DFT results

compound, system, functional, remark, quadrupole coupling C_Q of ¹⁷O [MHz]
"indium zinc oxide (amorphous, 2 In per 1 Zn)", "O atom (bonded to 4 In; 2.58 Å from the defect) at an O vacancy (charge +2; the missing O was bonded to 3 In; nearest metals In at 2.2 Å, In at 2.4 Å, In at 2.6 Å, In at 3.2 Å and Zn at 3.3 Å)", LAK on r2SCAN geometries, "such values missed their lab check; a learned potential made the glass; the sign means little, as η is near 1", -2.65